DFT results

SrCaBi2O6 in R3, -2.25% biaxial strain in the (10-10) plane by GGA-PBEsol -> energy relative to the unstrained cell 6.484 meV/atom, mean in-plane stress, positive in tension -3.108 GPa
tetragonal gallium(III) arsenide in P4_2/mnm, under biaxial strain of +3.6% in the (001) plane by r²SCAN -> energy relative to the unstrained cell 24.84 meV/atom, mean in-plane stress, positive in tension 4.421 GPa
hexagonal AlRbPH in P6_3mc, under biaxial strain of +3% in the (0001) plane by r²SCAN -> energy relative to the unstrained cell 13.11 meV/atom, mean in-plane stress, positive in tension 3.079 GPa
cubic La3CdO in Pm-3m, +2% strain applied along the [110] axis by AM05 -> energy relative to the unstrained cell 2.499 meV/atom, uniaxial stress, positive in tension 1.695 GPa
Te4Sb3AsCl4 in Cm, -3% biaxial strain in the (001) plane by rVV10 -> energy relative to the unstrained cell 7.114 meV/atom, mean in-plane stress, positive in tension -1.185 GPa
alpha-Bi2SeO5 in Aem2, +4.5% biaxial strain in the (001) plane, other dimensions held by rVV10 -> energy relative to the unstrained cell 17.66 meV/atom, mean in-plane stress, positive in tension 3.121 GPa
cubic Cu2LaMg in Fm-3m, under biaxial strain of +2.4% in the (111) plane by r²SCAN (remark: doubtful) -> energy relative to the unstrained cell 2.019 meV/atom
Ga3AlPN3 in Pm, +1.6% uniaxial strain along [100], other dimensions held by r²SCAN -> energy relative to the unstrained cell 3.366 meV/atom, uniaxial stress, positive in tension 5.103 GPa
tetragonal ZrMgN2 in I4_1/amd, under biaxial strain of -2% in the (001) plane by r²SCAN -> energy relative to the unstrained cell 13.74 meV/atom, mean in-plane stress, positive in tension -9.784 GPa
β-indium monoselenide, under uniaxial strain of +2% in the [1-100] direction, other dimensions fixed by PET-OMat-S+D3(BJ) (machine-learned potential) -> energy relative to the unstrained cell 2.257 meV/atom, uniaxial stress, positive in tension 1.205 GPa
cubic Sr3BaO4 in Pm-3m, under biaxial strain of +2% in the (001) plane, other dimensions fixed by rigid-ion Morse (force field) -> energy relative to the unstrained cell 7.507 meV/atom, mean in-plane stress, positive in tension 3.132 GPa
monoclinic Ga3TeSe2 in Cm, under biaxial strain of +0.5% in the (001) plane by rVV10 -> energy relative to the unstrained cell 0.267 meV/atom, mean in-plane stress, positive in tension 0.305 GPa
trigonal AlScN2 in P3m1, under biaxial strain of -1.6% in the (0001) plane by r²SCAN -> energy relative to the unstrained cell 5.696 meV/atom, mean in-plane stress, positive in tension -4.571 GPa
rhombohedral AlGa2BP4 in R3m, under biaxial strain of -1.5% in the (11-20) plane by GFN1-xTB (tight binding) -> energy relative to the unstrained cell 4.431 meV/atom, mean in-plane stress, positive in tension -2.445 GPa
tetragonal V2LuYSe8 in I-4, under biaxial strain of +1.5% in the (001) plane, other dimensions fixed by r²SCAN -> energy relative to the unstrained cell 5.186 meV/atom, mean in-plane stress, positive in tension 2.159 GPa
wurtzite cadmium(II) sulfide, +2% strain applied along the [0001] axis by PET-OMat-S (machine-learned potential) -> energy relative to the unstrained cell 2.038 meV/atom, uniaxial stress, positive in tension 1.278 GPa
WMo8 in I4/mmm, +1.2% biaxial strain in the (100) plane by EAM (force field) -> energy relative to the unstrained cell 7.149 meV/atom, mean in-plane stress, positive in tension 6.011 GPa
monoclinic ZnN6 in P2_1/c, under biaxial strain of +1.5% in the (100) plane by r²SCAN+rVV10 -> energy relative to the unstrained cell 0.752 meV/atom, mean in-plane stress, positive in tension 0.536 GPa
AcZn2PN4 in I-42m, +2.25% biaxial strain in the (100) plane by PET-MAD-S 1.6+D3(BJ) (machine-learned potential) -> energy relative to the unstrained cell 8.512 meV/atom, mean in-plane stress, positive in tension 4.773 GPa
SnSi3 in P3m1, +0.75% biaxial strain in the (0001) plane by r²SCAN -> energy relative to the unstrained cell 1.551 meV/atom, mean in-plane stress, positive in tension 1.372 GPa
monoclinic Al2GaInSb2As2 in Cm, +2.4% strain applied along the [010] axis by PET-MAD-S 1.6 (machine-learned potential) -> energy relative to the unstrained cell 3.561 meV/atom, uniaxial stress, positive in tension 1.751 GPa
hexagonal MoW3Se8 in P-6m2, under biaxial strain of +1.2% in the (0001) plane by rVV10 -> energy relative to the unstrained cell 3.816 meV/atom, mean in-plane stress, positive in tension 2.340 GPa
tetragonal Hg3CdTe4 in I-42m, +2.25% shear deformation between [001] and [110] by Stillinger-Weber (force field) -> energy relative to the unstrained cell 1.013 meV/atom, shear stress 0.427 GPa
tetragonal SnSi6C in P-42m, under biaxial strain of +2.4% in the (001) plane, other dimensions fixed by r²SCAN -> energy relative to the unstrained cell 14.54 meV/atom, mean in-plane stress, positive in tension 4.933 GPa